First-principles data

Calculations on the (100) surface of Ca2Pd2Ag (space group Immm) (6.7 Å film) with HSE06 hybrid DFT yield a N(E) within ~0.2 eV of EF of 0.397 states/eV per atom.
With HSE06 hybrid DFT, we obtain for the (11-20) surface of BaMgAgGa (space group R3m) (7.0 Å film) a N(E) within ~0.2 eV of EF of 0.615 states/eV per atom.
Calculations on monoclinic PdSnSe3 (space group P21/m, monoclinic) with optB88-vdW yield a N(E) within ~0.2 eV of EF of 0.388 states/eV per atom.
Calculations on a (110)-oriented surface of tetragonal Sc5Ru4Au (space group P4/mmm, tetragonal) (slab thickness = 4.5 Å) with r2SCAN meta-GGA (remark: doubtful) yield a N(E) within ~0.2 eV of EF of 0.647 states/eV per atom.
With N12, we obtain for a (110)-oriented surface of inverse Heusler Mn2CoGa (slab thickness = 4.0 Å) a N(E) within ~0.2 eV of EF of 0.816 states/eV per atom, a spin polarization near the Fermi level of -42.26 % and a maximum local spin moment of 3.617 μB.
Calculations on the (001) surface of TaNi (space group P4/nmm) (5.8 Å film) with r2SCAN meta-GGA yield a N(E) within ~0.2 eV of EF of 1.477 states/eV per atom.
With GGA-PBEsol, we obtain for a (100)-oriented surface of orthorhombic Sr2GdO4 (space group Pbam, orthorhombic) (slab thickness = 6.1 Å) a N(E) within ~0.2 eV of EF of 0.541 states/eV per atom, a spin polarization near the Fermi level of 99.94 % and a maximum local spin moment of 6.624 μB.
Calculations on a (010) film of Al2Cu (about 8 Å thick ({110} on the underlying cubic axes)) with GGA-PBEsol (remark: doubtful) yield a N(E) within ~0.2 eV of EF of 0.304 states/eV per atom.
With r²SCAN+SOC, we obtain for a (010)-oriented surface of orthorhombic WMo2Ge6 (space group Immm, orthorhombic) (slab thickness = 8.2 Å) a N(E) within ~0.2 eV of EF of 0.582 states/eV per atom.
Calculations on the (11-20) surface of Co2AgAl (space group P3m1) (8.1 Å film) with HSE06 hybrid DFT yield a N(E) within ~0.2 eV of EF of 0.199 states/eV per atom, a spin polarization near the Fermi level of 4.37 % and a maximum local spin moment of 2.184 μB.
With SG4, we obtain for orthorhombic Ni3Cu2Al5 (space group Cmmm, orthorhombic) a N(E) within ~0.2 eV of EF of 0.261 states/eV per atom.
With DFT-LDA, we obtain for a (100)-oriented surface of tetragonal TiTa (space group P4/nmm, tetragonal) (slab thickness = 4.9 Å) a N(E) within ~0.2 eV of EF of 1.370 states/eV per atom.
Calculations on the (100) surface of NbW4Mo (space group C2/m) (15.5 Å film) with SG4 yield a N(E) within ~0.2 eV of EF of 0.585 states/eV per atom.
With mBEEF, we obtain for a (100)-oriented surface of orthorhombic MgRuGa (space group Amm2, orthorhombic) (slab thickness = 6.3 Å) a N(E) within ~0.2 eV of EF of 0.689 states/eV per atom.
With HSE06 hybrid DFT, we obtain for a (11-20)-oriented surface of trigonal W2C (space group P-31m, trigonal) (slab thickness = 5.2 Å) a N(E) within ~0.2 eV of EF of 0.300 states/eV per atom.
Calculations on the (010) surface of Ti2Ru (space group Cmcm) (19.8 Å film) with r2SCAN meta-GGA yield a N(E) within ~0.2 eV of EF of 0.925 states/eV per atom.
With GGA-PBEsol, we obtain for PdPtGe (space group P4/nmm) a N(E) within ~0.2 eV of EF of 0.149 states/eV per atom.
Calculations on a (010)-oriented surface of orthorhombic Sc6Zn5Si (space group Cmmm, orthorhombic) (slab thickness = 7.0 Å) with HSE06 hybrid DFT yield a N(E) within ~0.2 eV of EF of 0.596 states/eV per atom.
With GGA-PBEsol, we obtain for the (001) surface of TiW2 (space group I4/mmm) (9.5 Å film) a N(E) within ~0.2 eV of EF of 1.683 states/eV per atom.
With r2SCAN meta-GGA, we obtain for a (100)-oriented surface of tetragonal SrZn2AlSi (space group I4mm, tetragonal) (slab thickness = 4.2 Å) a N(E) within ~0.2 eV of EF of 0.417 states/eV per atom.
Calculations on MoNi2Cu (space group P4/mmm) with r²SCAN-L yield a N(E) within ~0.2 eV of EF of 0.744 states/eV per atom and a mean carrier speed at the Fermi energy of 3.665 10⁵ m/s.
Calculations on Zr2Co2Sn (space group Cmmm) with WC yield a N(E) within ~0.2 eV of EF of 0.841 states/eV per atom.
With mBEEF, we obtain for a (010)-oriented surface of monoclinic Ti3VC2N2 (space group C2/m, monoclinic) (slab thickness = 4.5 Å) (remark: doubtful: the average over energy may be far from the value at the Fermi level itself, and can even change the other way) a N(E) within ~0.2 eV of EF of 0.416 states/eV per atom.
Calculations on hexagonal Mg4Rh2SnGe (space group P-6m2, hexagonal) with GGA-PBEsol yield a N(E) within ~0.2 eV of EF of 0.355 states/eV per atom, a VRH shear modulus G of 46.63 GPa, a VRH Young's modulus of 119.8 GPa, an elastic stiffness coefficient c11 of 187.6 GPa, an elastic stiffness coefficient c12 of 105.1 GPa and an elastic stiffness coefficient c13 of 41.46 GPa.
With GGA-PBEsol, we obtain for a (001)-oriented surface of tetragonal RuRh2 (space group I4/mmm, tetragonal) (slab thickness = 5.7 Å) a N(E) within ~0.2 eV of EF of 1.303 states/eV per atom.
With GGA-PBEsol, we obtain for a (111)-oriented surface of cubic Hf2Rh6C (space group Fm-3m, cubic) (slab thickness = 13.7 Å) a N(E) within ~0.2 eV of EF of 0.867 states/eV per atom.
With BEEF-vdW, we obtain for a (110)-oriented surface of monoclinic Zr4ZnIn (space group C2/m, monoclinic) (slab thickness = 14.5 Å) a N(E) within ~0.2 eV of EF of 0.790 states/eV per atom.
Calculations on a (001)-oriented surface of tetragonal PdNi4Cu4 (space group I4/mmm, tetragonal) (slab thickness = 5.3 Å) with GGA-PBEsol yield a N(E) within ~0.2 eV of EF of 1.389 states/eV per atom, a spin polarization near the Fermi level of -66.35 % and a maximum local spin moment of 0.618 μB.
Calculations on a (110)-oriented surface of tetragonal Y3Cu (space group P4/mmm, tetragonal) (slab thickness = 12.2 Å) with r²SCAN+SOC yield a N(E) within ~0.2 eV of EF of 1.527 states/eV per atom.
Calculations on hexagonal LaRhGa (space group P63/mmc, hexagonal) with GGA-PBEsol yield a N(E) within ~0.2 eV of EF of 0.677 states/eV per atom, an elastic stiffness coefficient c11 of 123.4 GPa, an elastic stiffness coefficient c12 of 145.4 GPa, an elastic stiffness coefficient c13 of 70.57 GPa, an elastic stiffness coefficient c33 of 84.50 GPa and an elastic stiffness coefficient c44 of 22.00 GPa.
With HSE12s, we obtain for the (11-20) surface of ZrV3C4 (space group R-3m) (4.5 Å film) a N(E) within ~0.2 eV of EF of 0.353 states/eV per atom.
Calculations on tetragonal Ti2MoFe (space group P4/mmm, tetragonal) with DFT-LDA yield a N(E) within ~0.2 eV of EF of 0.784 states/eV per atom and a mean carrier speed at the Fermi energy of 4.501 10⁵ m/s.